GGA-PBEsol run on TaTe4 (space group P4/mcc) finished: bulk elastic modulus = 40 GPa
GGA-PBE run on CrGe2Si2W (space group Amm2), (100)-plane biaxial strain: +2% finished: electronic density of states near the Fermi level (within about 0.2 eV) = 0.212 states/eV per atom, strain energy E_s = 13.84 meV atom⁻¹, average in-plane stress (σ_xx + σ_yy)/2 (tensile > 0) = 7.742 GPa